DFT results

PBE0-D3(BJ)/SMD//B3LYP-D4 run on H3PO4 attack on the Si-O bond of the cluster Si(OH)3-OC2H5 representing deposited SiO2, aqueous phase, 3 additional explicit water molecules, 1 M etchant, associative mechanism (remark: this method missed its lab check) finished: relative Gibbs energy of the pre-reactive complex (25 °C, separated reactants as zero) = 2.1 kJ/mol, ΔG at 25 °C from the separated reactants to the first transition state (Si–O bond formation with hydrogen transfer) = 56.4 kJ/mol, ΔG of the adduct intermediate with respect to the separate reactants at 25 °C = 51.1 kJ/mol, ΔG(isolated reactants → transition state 2) for cleavage of the Si–O bond at 25 °C = 54.5 kJ/mol, Gibbs free energy of the product complex relative to the separated reactants at 25 °C = 2.1 kJ/mol
LC-ωPBE-D3(BJ)/SMD//B3LYP-D4 run on OH⁻ attack on a Zn(OH)(H2O)2-SeH cluster representing ZnSe with Zn–Se bond rupture in aqueous medium, microsolvated by 3 additional H2O, c(etchant) = 1 mol/L, bond hydrolysis (remark: this method missed its lab check; includes the metal's uptake of water; the metal may hold too few waters) finished: relative Gibbs energy of the pre-reactive complex (25 °C, separated reactants as zero) = -24.9 kJ/mol, relative free energy of the TS (Zn-O formation and Zn-Se cleavage, separated reactants = 0, 25 °C) = 20.5 kJ/mol, Gibbs free energy of the product complex relative to the separated reactants at 25 °C = 12.4 kJ/mol